Calculated properties

Pd6Au5Al (Immm), (001) surface, 6.2 Å film
functional: MACE-MPA-0 (machine-learned potential)
surface energy per unit area: 1.07 J/m2

tetragonal La14InSn (P4/mmm, no. 123), neutral V(La) (site 5 of 5), 32-atom supercell
functional: r2SCAN+SOC
density of states within about 0.4 eV of the Fermi energy: 1.284 states/eV per atom

A15 Nb3Au, Mo(Au), substitution level 1/8
functional: GGA-PBEsol
substitution energy: 0.05 eV

Sc2AlSi2 (P4/mbm), (100) surface, 9.8 Å film
functional: r2SCAN+rVV10
vacuum work function: 3.58 eV